Calculated properties

| Formula | Case | Method | Remark | Average distance from Sn to its nearest neighbors [Å] | off-site displacement of the tin atom [Å] | Average first-shell distance around the replaced atom in the undoped lattice [Å] |
|---|---|---|---|---|---|---|
| InSb (F-43m) with Sn on 6.25% of the In sites (9.0×10²⁰ cm⁻³) | periodic array of neutral dopants, at the undoped r2SCAN+rVV10 lattice, site symmetry -43m | r²SCAN | not checked against measurements | 2.867 | 0.00 | 2.824 |